orthorhombic BaSrZr2O6 (Pmm2), -1.5% (001) biaxial strain / LAK (remark: doubtful) / direction-averaged hole mass mh (harmonic mean) 1.368 m_0